Task: estimate the DFT-PBEsol result for a sheet of W2Se3O.
Answer: average nearest-neighbor distance 2.288 Å, height difference Δz between the highest and lowest atoms 3.538 Å, a-axis lattice constant 3.154 Å, length of lattice vector b 5.412 Å and mean distance between the oxygen site and the 3 closest atoms 2.077 Å

Task: estimate the DFT-PBE result for MoP in P-6m2.
Answer: density of states within about 0.2 eV of the Fermi energy 0.405 states/eV per atom and mean Fermi speed 6.040 10⁵ m/s

Task: estimate the DFT-PBE result for NaAuO2 in Cmcm.
Answer: mean atomic volume 16.2 Å3/atom

Task: estimate the DFT (LDA) result for AlB$_4$As$_5$ in Fmm2 (remark: doubtful: it includes the strain energy of another functional's geometry).
Answer: formation enthalpy 0.55 eV atom⁻¹

Q: What does DFT-PBE give for Cd$_2$BeS$_2$Se in P3m1?
A: The calculated lowest direct bandgap is 0.912 eV.

Task: estimate the PBE+U result for Sr$_2$Cr$_4$O$_9$F$_2$ in C2/m.
Answer: a-axis lattice constant 14.32 Å, length of lattice vector b 3.888 Å, lattice parameter c 9.970 Å and β (conventional cell) 133.2 °

Task: estimate the PBE+U result for Ag5VO4 in Pmn21.
Answer: a-axis lattice constant 7.893 Å, length of lattice vector b 6.170 Å and lattice parameter c 6.637 Å

Task: estimate the DFT-PBEsol result for TlCuI$_3$ in P6$_3$/mmc.
Answer: mean atomic volume 31.6 Å3/atom

Q: What does SCAN give for CdPbAs2 in P-4m2 (remark: doubtful: it includes the strain energy of another functional's geometry)?
A: The formation enthalpy is -0.01 eV atom⁻¹.

Task: estimate the MACE-MPA-0+D3(BJ) (machine-learned potential) result for In4TeSe2S in P3m1 (remark: without LO-TO splitting).
Answer: highest phonon wavenumber at q = 0 (without LO–TO splitting) 253 cm⁻¹

Task: estimate the PET-MAD-S 1.6 (machine-learned potential) result for Hf$_2$PtNiGe$_2$ in P-4m2 (-1% biaxial strain in the (001) plane).
Answer: lowest zone-center optical phonon frequency (negative if imaginary) 100.3 cm⁻¹

Q: What does PBE+D3(BJ) give for HfPtS2Se2 in Pm?
A: The shortest Hf–neighbor distance in the first coordination shell is 2.489 Å and the distance from Hf to its farthest first-shell neighbor is 2.720 Å.

Q: What does DFT-r2SCAN give for MgZn in Pm-3m (on the lattice of AgZn)?
A: The density of states within about 0.2 eV of the Fermi energy is 0.274 states/eV per atom and the mean Fermi speed is 13.02 10⁵ m/s.

Task: estimate the DFT-PBEsol result for InBi (indium monobismuthide) in Pmmn.
Answer: density of states within about 0.4 eV of the Fermi energy 0.480 states/eV per atom

Q: What does rev-vdW-DF2 give for CuFeOTe in P4/nmm (+2.4% biaxial strain in the (001) plane)?
A: The magnetization M is 0.94 μ_B/atom.

Task: estimate the PET-OMAD-S+D3(BJ) (machine-learned potential) result for Mg$_7$ZnO$_8$ in Cmmm (-2.25% uniaxial strain along [100]).
Answer: mean atomic volume 9.1 Å3/atom